Relaxed structures from a DFT study of InAlP2 (P-4m2) with C on 6.25% of the P sites (1.4×10²¹ cm⁻³); ordered alloy, periodic array of neutral dopants, at the undoped r2SCAN lattice

They can include metastable forms, forms that only their symmetry keeps from distorting, and reference structures, such as a clean host or a free molecule. Many lattices were held, and may come from another functional.

A doped cell (Al8In8CP15), relaxed in r2SCAN on the undoped crystal's lattice:
{"group": "Fmm2", "cell": {"a": 16.066, "b": 16.066, "c": 11.388}, "sites": [["Al", "8d", 0.1061, 0, 0.1091], ["Al", "8d", 0.1273, 0, 0.6257], ["Al", "16e", 0.1238, 0.2492, 0.627], ["C", "4a", 0, 0, 0.0154], ["In", "8c", 0, 0.1093, 0.8931], ["In", "8c", 0, 0.1269, 0.3744], ["In", "16e", 0.249, 0.1234, 0.373], ["P", "4a", 0, 0, 0.5109], ["P", "8b", 0.25, 0.25, 0.0112], ["P", "8c", 0, 0.2472, 0.0103], ["P", "8d", 0.2448, 0, 0.0131], ["P", "16e", 0.122, 0.1237, 0.743], ["P", "16e", 0.1235, 0.1228, 0.2347]]}
